optB88-vdW run on Ag4Cu (C2/m) finished: density of states within about 0.4 eV of the Fermi level = 0.275 states/eV per atom
GGA-PBEsol run on SmRhO3 (Pnma, #62), (100) face, thickness t = 8.6 Å finished: largest spin moment on one atom = 5.010 μB
r2SCAN meta-GGA run on ordered Mg0.4Cd0.2Zn0.4O (Imm2, #44), Hg_Zn center (site 1 of 2), sublattice concentration 1/10 finished: calculated widest gap near the Fermi level = 1.237 eV, calculated gap between filled and empty levels = 1.237 eV
PBEsol+D3 run on HgPF6Br (P1, #1) (remark: doubtful) finished: hole mass (harmonic mean over directions) = 5.707 m_e
MACE-MPA-0 (machine-learned potential) run on Ta2MoCo (P4/mmm), (110) surface, 4.5 Å film finished: surface energy = 2.29 J/m²
HSE06 hybrid DFT run on Ir5CoAl4 (P4/mmm, #123), (110) face, thickness t = 6.3 Å finished: calculated band gap = 0.00 eV
GGA-PBEsol run on Pt7Ni2 (P-31m, #162), Fe_Ni center, sublattice concentration 1/6 finished: density of states within about 0.4 eV of the Fermi level = 1.313 states/eV per atom, spin polarisation near the Fermi level = -26.13 %, net spin moment of the cell = 12 μB, largest spin moment on one atom = 3.276 μB
rev-vdW-DF2 run on ordered In0.25Al0.75P (R3m, #160) finished: calculated widest gap near the Fermi level = 1.239 eV, calculated gap between filled and empty levels = 1.239 eV
DFT-LDA run on Mn2GeSe4 (I-42m, #121), (101) face, thickness t = 15.2 Å (remark: not the ground state) finished: net moment = 1.41 μB per atom
PET-MAD-S 1.6 (machine-learned potential) run on Ca5Bi3O12 (P-62m, #189), v_Ca⁰ center (7-fold site), 40-atom cell, μi = μi(pure element) finished: defect formation energy = 7.22 eV
r2SCAN meta-GGA run on YSc3Al2N6 (C2/m, #12) finished: lattice constant a = 13.59 Å, lattice constant b = 3.168 Å, lattice constant c = 6.310 Å
HSE06 hybrid DFT run on Pt7ZnCu (P312) finished: volume = 14.6 Å³ per atom
vdW-DF2 run on Zr3GeO (Cmcm), (110) surface, 10.1 Å film (remark: doubtful: it includes the strain energy of another functional's geometry) finished: surface energy = 1.44 J/m²
AM05 run on Sc4RuCo (I422, #97), Sc_Co⁰ center, 24-atom cell, μi = μi(pure element) (remark: doubtful: it includes the strain energy of another functional's geometry) finished: defect formation energy = 1.58 eV
GGA-PBEsol run on Hf2Ti7MnNb2N12 (Cm, #8), dopants on nearby sites (remark: doubtful: the reference from which the result counts may be unsound) finished: interaction energy of the pair (negative for attraction) = 0.121 eV
GGA-PBEsol run on CsHg2GaSe4 (I222, #23) (remark: without LO-TO splitting) finished: top optical phonon = 243 cm⁻¹
HSE06 hybrid DFT run on BeCdZn2S4 (Cm, #8), v_Be⁰ center (site 2 of 2), 32-atom cell, μi = μi(pure element) (remark: doubtful: it includes the strain energy of another functional's geometry) finished: defect formation energy = 4.44 eV
GGA-PBEsol run on CsLiCdTe2 (I-4m2, #119) finished: elastic Debye temperature = 160.3 K
r2SCAN meta-GGA run on In3AlAs4 (Amm2), neutral In-on-Al antisite, 32-atom cell finished: mean outward shift of the defect site's first shell of neighbours = 0.141 Å, largest shift of a host atom = 0.151 Å
PET-OMAD-S (machine-learned potential) run on Ti3SiC (Pnma, #62) finished: bulk modulus = 149 GPa
PET-MAD-S 1.6 (machine-learned potential) run on Li4MgZnCd2As4 (I-42m) finished: bulk modulus = 53 GPa
HSE06 hybrid DFT run on SrCa2ZnO4 (Cmcm, #63), Al_Zn center, sublattice concentration 1/4 finished: substitution energy = -1.26 eV
HSE06 hybrid DFT run on CsHO (Cmc21) finished: shear modulus (Hill average) = 7.25 GPa, Young's modulus (Hill average) = 18.38 GPa, Poisson's ratio (Hill average) = 0.267, longitudinal speed of sound in a polycrystal = 2.308 km/s, transverse speed of sound in a polycrystal = 1.300 km/s, elastic Debye temperature = 160.4 K
DD-RSH-CAM run on cubic dimagnesium germanide, S_Ge center, 12.5% S-doped finished: calculated gap between filled and empty levels = 0.000 eV, largest spin moment on one atom = 0.000 μB
PBEsol+U run on RbMnO6I (P312), neutral H interstitial, 27-atom cell finished: net spin moment of the cell = 8 μB, largest spin moment on one atom = 2.857 μB
HSE06 hybrid DFT run on Sr2La2O5 (Cmce, #64), (001) face, thickness t = 13.6 Å finished: surface energy = 1.32 J/m²
GGA-PBEsol run on MnCu3Al4 (P4/mmm, #123), (110) face, thickness t = 6.2 Å finished: surface energy = 1.34 J/m²
r2SCAN meta-GGA run on MnAuO3 (P21/m, #11), (100) face, thickness t = 4.4 Å (remark: not the ground state) finished: ionization potential = 6.60 eV
SevenNet-0 (machine-learned potential) run on Ga2AlAsP2 (C2) finished: energy of formation = 0.00 eV per atom
HSE06 hybrid DFT run on La8AsSe4S3 (R-3m, #166), v_La⁰ center (next to 3 S and 3 Se), simulation box of 32 atoms finished: density of states within about 0.4 eV of the Fermi level = 0.386 states/eV per atom
GGA-PBEsol run on CuInS2 (copper indium disulfide) (R3m, #160), P_S center (next to 1 Cu and 3 In), sublattice concentration 1/14 finished: substitution energy = 0.40 eV
HSE06 hybrid DFT run on VCo3 (Pm-3m, #221), Nb_Co center, sublattice concentration 1/24 finished: substitution energy = 0.69 eV